Computed values

1. body-centered cubic vanadium metal, Pd at a substitutional site, 1 of 32 replaced: r2SCAN+D3(BJ)-ATM substitution energy -0.92 eV
2. tetragonal Ti3Cu2Ga (P4/mmm), Al atom occupying a Ga lattice site, 1 of 4 replaced: r2SCAN substitution energy 0.15 eV
3. tetragonal InGa3P2Sb2 (P-4m2), Ge atom occupying a Ga lattice site (next to 4 Sb), 1 of 12 replaced: r2SCAN+SOC calculated gap between filled and empty levels 0.000 eV
4. Ga12Sn3Sb6TeS2 (Fmm2): HSE06 energy of mixing from Ga4SnSb2Te and Ga4SnSb2S in the Fmm2 structure -4.410 meV/atom